{"formula": "ScF₃(100), fivefold site", "case": "reaction Sc(HCOO)3* → Sc vacancy + Sc(HCOO)3(g) at a top Sc atom (originally bonded to 5 F), 1.62 nm² surface cell", "xc": "ωB97M-V//r²SCAN+rVV10", "remark": "not checked against measurements; a state may be metastable; the vacancy's form may be peculiar to r2SCAN+rVV10", "ΔE_des of the etch product [eV]": 5.96}
{"formula": "β-silicon nitride", "case": "pair made of a nitrogen monovacancy and substitutional titanium on the silicon site, charge -3, spin 1, on the N site with 3 Si at a mean 1.74 Å, about Cs symmetry, nucleus: Si with 4 N at 1.66 to 1.76 Å, 3.3 Å from the atom with the most spin", "xc": "DD-PBE0 on HSE06 geometries", "remark": "the ground state is unsure; the isotropic part lacks core polarization", "isotropic ²⁹Si hyperfine parameter A_iso [MHz]": -12.7, "A_dip(²⁹Si) (A∥ = A_iso + 2A_dip) [MHz]": -0.89}
{"formula": "Ru(EtCp)2 adsorbed on bare α-Al2O3(0001)", "case": "molecularly adsorbed at 0.73 per nm²", "xc": "r²SCAN+rVV10", "d_min(Ru_ads-Al_surf) [Å]": 2.96, "largest change in d(Ru–C) from the free to the adsorbed molecule [Å]": 0.036, "largest change in d(C–C) from the free to the adsorbed molecule [Å]": -0.014, "largest change in d(C–H) from the free to the adsorbed molecule [Å]": 0.011}
{"formula": "HfO₂(1̄11) (monoclinic, clean surface)", "case": "C atom (bonded to 2 H, N and C; one of 3 alike) of intact adsorbed Hf(NEtMe)4, adsorbed at an areal density of 0.76/nm²", "xc": "PBEsol ΔSCF on r²SCAN+rVV10 geometries", "remark": "not checked against measurements", "C 1s binding energy shift relative to C bonded to 2 H, N and C in gas-phase Hf(NEtMe)4 [eV]": -0.30}